First-principles data

| Formula | Space group | System | Theory | Result |
|---|---|---|---|---|
| ThB | Pnma | no spin | r2SCAN meta-GGA | atomic volume 19.7 Å^3/atom |
| Ga3SbAs2 | Cc | - | r2SCAN+rVV10 | calculated energy gap 0.72 eV |
| SnNbFe2 | Fm-3m | - | DFT (PBEsol) | maximum on-site magnetic moment 1.21 μB; μ0M 0.00 T; spin polarization ratio at the Fermi energy (absolute value) 0.00 %; energy change from FM to the most stable non-FM ordering -48 meV per magnetic atom |
| PtAgSe2 | I41/amd | - | r2SCAN+rVV10 | formation energy per atom -0.17 eV/atom |